## Li–Ti pair (neutral atoms, isolated), lowest potential curve found, separated-atom asymptote set to zero
scalar-relativistic Hartree-Fock results
remark: not checked against measurements
interaction energy (0.7 Å apart): 76.51 eV
interaction energy (0.8 Å apart): 50.30 eV
interaction energy (0.9 Å apart): 33.02 eV
interaction energy (1 Å apart): 21.77 eV
interaction energy (1.1 Å apart): 14.60 eV
interaction energy (1.2 Å apart): 10.15 eV

## P–La pair (neutral atoms, isolated), lowest potential curve found, separated-atom asymptote set to zero
scalar-relativistic MP2 results
remark: not checked against measurements; less sure, as one determinant describes the pair poorly
interaction energy (1.6 Å apart): 11.46 eV

## an isolated pair of neutral Ti and Cu atoms, lowest electronic state found, relative to the separate atoms
scalar-relativistic LDA results
remark: not checked against measurements
interaction energy (1.1 Å apart): 41.75 eV
interaction energy (1.2 Å apart): 24.77 eV
interaction energy (1.3 Å apart): 14.34 eV
interaction energy (1.4 Å apart): 7.953 eV
interaction energy (1.5 Å apart): 4.031 eV
interaction energy (1.6 Å apart): 1.582 eV

## C–Fe pair (neutral atoms, isolated), lowest potential curve found, separated-atom asymptote set to zero
scalar-relativistic r²SCAN results
remark: not checked against measurements
interaction energy (0.1 Å apart): 11116.3 eV
interaction energy (0.125 Å apart): 7751.5 eV
interaction energy (0.15 Å apart): 5651.8 eV
interaction energy (0.2 Å apart): 3239.6 eV
interaction energy (0.25 Å apart): 1993.1 eV
interaction energy (0.3 Å apart): 1303.1 eV

## S–La pair (neutral atoms, isolated), lowest potential curve found, separated-atom asymptote set to zero
scalar-relativistic LDA results
remark: not checked against measurements
interaction energy (2 Å apart): -5.515 eV
interaction energy (2.2 Å apart): -7.000 eV

## Fe–Lu pair (neutral atoms, isolated), lowest potential curve found, separated-atom asymptote set to zero
scalar-relativistic Hartree-Fock results
remark: not checked against measurements
interaction energy (0.7 Å apart): 658.3 eV
interaction energy (0.8 Å apart): 365.9 eV
interaction energy (0.9 Å apart): 210.4 eV
interaction energy (1 Å apart): 126.0 eV
interaction energy (1.1 Å apart): 78.14 eV
interaction energy (1.2 Å apart): 49.98 eV

## La–Ir pair (neutral atoms, isolated), lowest potential curve found, separated-atom asymptote set to zero
scalar-relativistic PBE0 results
remark: not checked against measurements; lacks spin-orbit coupling, which matters here
interaction energy (1.1 Å apart): 194.6 eV
interaction energy (1.2 Å apart): 117.9 eV
interaction energy (1.3 Å apart): 70.41 eV
interaction energy (1.4 Å apart): 40.62 eV
interaction energy (1.5 Å apart): 21.81 eV
interaction energy (1.6 Å apart): 9.944 eV

## Na–Y pair (neutral atoms, isolated), lowest potential curve found, separated-atom asymptote set to zero
scalar-relativistic LDA results
remark: not checked against measurements
interaction energy (0.2 Å apart): 8159.9 eV
interaction energy (0.25 Å apart): 5097.6 eV
interaction energy (0.3 Å apart): 3327.2 eV
interaction energy (0.35 Å apart): 2267.2 eV
interaction energy (0.4 Å apart): 1609.9 eV
interaction energy (0.45 Å apart): 1183.9 eV

## an isolated pair of neutral Ne and Zn atoms, lowest electronic state found, relative to the separate atoms
scalar-relativistic r²SCAN results
remark: not checked against measurements
interaction energy (0.15 Å apart): 10105.0 eV
interaction energy (0.2 Å apart): 5764.2 eV
interaction energy (0.25 Å apart): 3661.0 eV
interaction energy (0.3 Å apart): 2439.5 eV
interaction energy (0.35 Å apart): 1640.0 eV
interaction energy (0.4 Å apart): 1133.3 eV

## an isolated pair of neutral Na and Nb atoms, lowest electronic state found, relative to the separate atoms
scalar-relativistic Hartree-Fock results
remark: not checked against measurements
interaction energy (1.8 Å apart): 4.965 eV
interaction energy (2 Å apart): 2.958 eV
interaction energy (2.2 Å apart): 1.685 eV
interaction energy (2.4 Å apart): 0.882 eV
interaction energy (2.6 Å apart): 0.408 eV

## neutral Li atom interacting with a second neutral Li atom in vacuum, lowest potential curve found, separated-atom asymptote set to zero
scalar-relativistic CCSD(T) results
remark: not checked against measurements
interaction energy (0.05 Å apart): 2024.7 eV
interaction energy (0.07 Å apart): 1318.0 eV
interaction energy (0.1 Å apart): 812.4 eV
interaction energy (0.125 Å apart): 590.9 eV
interaction energy (0.15 Å apart): 451.7 eV
interaction energy (0.2 Å apart): 291.1 eV

## Be–Kr pair (neutral atoms, isolated), lowest potential curve found, separated-atom asymptote set to zero
scalar-relativistic CCSD(T) results
remark: not checked against measurements
interaction energy (2.4 Å apart): 0.739 eV
interaction energy (2.6 Å apart): 0.475 eV
interaction energy (2.8 Å apart): 0.292 eV
interaction energy (3 Å apart): 0.170 eV
interaction energy (3.25 Å apart): 0.077 eV
interaction energy (3.5 Å apart): 0.028 eV